Computed values

[AM05] Ni4AgAl5 [P4/mmm]: DOS within ~0.2 eV of EF = 0.361 states/eV per atom
[vdW-DF3-opt2] Ti4BN3 [R-3m]: DOS within ~0.2 eV of EF = 0.354 states/eV per atom